According to r²SCAN with HSE06 band edges, a zirconium substitutional on lutetium in Ge2Lu2O7 (P-1, triclinic) (2i site at (0.24, 0.84, 0.84)) (remark: further charges may be stable) has a unpaired electrons (charge +1) of 0.00 and a unpaired electrons (charge 0) of 1.
According to r²SCAN with HSE06 band edges, a chlorine substitutional on oxygen in O6Sr3W (R-3, rhombohedral) (on the 18f position with (x, y, z) = (0.03, 0.18, 0.41)) (remark: further charges may be stable) has a unpaired electrons (charge +1) of 0.00 and a unpaired electrons (charge 0) of 1.
At the r²SCAN+rVV10 with HSE06 band edges level, a phosphorus substitutional on sulfur in S2Zr (P63mc, hexagonal) (Wyckoff site 2b, x = 1/3, y = 2/3, z = 0.38) shows a unpaired electrons (charge 0) of 1 and a unpaired electrons (charge -1) of 0.00.
At the r²SCAN+rVV10 with HSE06 band edges level, S vacancy in Sr4SeS3 (C2/m) (site 2d at 0 0.5 0.5) (remark: further charges may be stable) shows a unpaired electrons (charge +2) of 0.00, a unpaired electrons (charge +1) of 1 and a unpaired electrons (charge 0) of 0.00.
At the r²SCAN with HSE06 band edges level, N on O's site in Ga4SiO8 (C2/m) (site 4i at 0.35 0 0.54) shows a unpaired electrons (charge 0) of 1 and a unpaired electrons (charge -1) of 0.00.
According to r²SCAN with HSE06 band edges, O vacancy in ErBi2O4Cl (P4/mmm) (remark: further charges may be stable) has a unpaired electrons (charge +2) of 0.00 and a unpaired electrons (charge +1) of 1.
According to r²SCAN with HSE06 band edges, a boron antisite on the arsenic site in quartz-type AsBO4 (remark: further charges may be stable) has a unpaired electrons (charge 0) of 2, a unpaired electrons (charge -1) of 1 and a unpaired electrons (charge -2) of 0.00.
According to r²SCAN+rVV10 with HSE06 band edges, interstitial Sb in Ba4TiSb4 (P42/nmc) (remark: further charges may be stable) has a unpaired electrons (charge +3) of 0.00, a unpaired electrons (charge +2) of 1, a unpaired electrons (charge +1) of 0.00, a unpaired electrons (charge 0) of 1 and a unpaired electrons (charge -1) of 0.00.
At the r²SCAN with HSE06 band edges level, interstitial yttrium in X2-O5SiY2 (C2/c, monoclinic) (remark: further charges may be stable) shows a unpaired electrons (charge +3) of 0.00, a unpaired electrons (charge +2) of 1 and a unpaired electrons (charge +1) of 0.00.
At the r²SCAN+rVV10 with HSE06 band edges level, a vacant tellurium site in stannite Cu2SiTe4Zn (remark: further charges may be stable) shows a unpaired electrons (charge 0) of 0.00, a unpaired electrons (charge -1) of 1 and a unpaired electrons (charge -2) of 0.00.
According to r²SCAN with HSE06 band edges, a sulfur substitutional on oxygen in BaO2 (C2/c, monoclinic) (remark: further charges may be stable) has a unpaired electrons (charge +1) of 1 and a unpaired electrons (charge 0) of 0.00.
According to r²SCAN with HSE06 band edges, a scandium antisite on the silver site in AgS2Sc (P-3m1, trigonal) (remark: further charges may be stable) has a unpaired electrons (charge +2) of 0.00 and a unpaired electrons (charge +1) of 1.
At the r²SCAN with HSE06 band edges level, S on F's site in SrSc2F8 (C2/m) (site 4g at 0 0.26 0) (remark: further charges may be stable) shows a unpaired electrons (charge +3) of 0.00, a unpaired electrons (charge +1) of 0.00, a unpaired electrons (charge 0) of 1 and a unpaired electrons (charge -1) of 0.00.
At the r²SCAN with HSE06 band edges level, Fe vacancy in FeGa3 (P42/mnm) (remark: further charges may be stable) shows a unpaired electrons (charge +1) of 1, a unpaired electrons (charge -1) of 1 and a unpaired electrons (charge -2) of 0.00.
At the r²SCAN with HSE06 band edges level, interstitial scandium in Ni2O7Sc2 (Fd-3m, cubic) shows a unpaired electrons (charge +3) of 0.00 and a unpaired electrons (charge +2) of 1.
According to r²SCAN+rVV10 with HSE06 band edges, a vacant cadmium site in ordered Mg0.2Cd0.8Se (I-4, tetragonal) has a unpaired electrons (charge +2) of 0.00, a unpaired electrons (charge -1) of 1 and a unpaired electrons (charge -2) of 0.00.